Simulation summary

| formula | symmetry | case | functional | remark | result |
|---|---|---|---|---|---|
| P6̄m2 NbN (101̄0) on Pnma CaSnO₃ (010) | - | - | r2SCAN+rVV10 | - | shortest nearest-neighbour distance across the interface 2.20 Å; interface dipole potential 0.559 eV |
| SnS₂ bilayer | - | - | r2SCAN+rVV10 | - | out-of-plane interlayer stiffness 44.3 GPa/nm; interlayer sliding stiffness 15.6 GPa/nm; interlayer gap between outermost atomic planes 3.05 Å |
| interface between VGe₂ and Si (110) | - | - | r²SCAN | - | interfacial energy γ 0.806 J/m^2 |
| F4̄3m AlP (100) on C222₁ BaNb₂O₆ (021) | - | - | r2SCAN+rVV10 | - | work of separation W_sep 1.05 J/m^2; shortest nearest-neighbour distance across the interface 1.77 Å; interface dipole potential 2.50 eV |
| CaPbO3 | Pnma | partner: Pt(111) | r²SCAN | - | r²SCAN adhesion energy per unit area on platinum (111) 1.64 J/m^2 |
| Pt (001) coating on BeAl₂O₄ (100) (olivine structure) | - | - | r2SCAN+rVV10 | this method failed a lab check: a work of adhesion's change between two substrates | work of separation W_sep 1.83 J/m^2; W_ad (capped at 2γ_metal) 1.83 J/m^2; Young contact angle θ_Y 106 ° |
| Fm3̄m Ni (111) on P6₃/mmc AuSn (0001) | - | - | r2SCAN+rVV10 | - | shortest nearest-neighbour distance across the interface 2.53 Å; CPD 0.145 eV |
| P4/mbm Mo3B2(100) on F-43m AlSb(100), fit 2 | - | - | r2SCAN+rVV10 | - | shortest nearest-neighbour distance across the interface 2.22 Å; interface dipole potential -0.694 eV |